Simulation summary

Q: What does DFT (LDA) give for PdZr2 (I4/mcm)?
A: The density of states within about 0.2 eV of the Fermi level is 1.223 states/eV per atom.

Q: What does DFT (r2SCAN) give for rhombohedral KRhSe₂ (R-3m, rhombohedral) (in the RbRhSe₂ lattice)?
A: The mean distance to the nearest neighbour is 2.749 Å and the mean distance from the K site to its 6 nearest neighbours is 3.336 Å.

Task: estimate the HISS result for ZnRhF6 (R-3).
Answer: volume 12.9 Å³/atom

Q: What does DFT (LDA) give for cubic NaMoTl₂F₆ (Fm-3m, cubic) ((111) in-plane biaxial strain of +1%)?
A: The largest spin moment on one atom is 2.520 μB.

Q: What does DFT (r2SCAN) give for D019 WCo₃ ((0001) in-plane biaxial strain of -1%)?
A: The calculated band gap is 0.00 eV.

Q: What does BEEF-vdW give for Au5InSb (P4/mmm)?
A: The volume is 21.7 Å³/atom.

Q: What does DFT (LDA) give for rhombohedral In₄NP₂As (R3m, rhombohedral) (remark: doubtful: it includes the strain energy of another functional's geometry)?
A: The formation energy is -0.05 eV/atom.

Task: estimate the DFT (r2SCAN) result for cubic V₆PtCd (Pm-3, cubic) (in the V₆PtIn lattice) (remark: doubtful).
Answer: electron-phonon coupling constant λ 0.944 and electrons' mean free path at 300 K 1.081 nm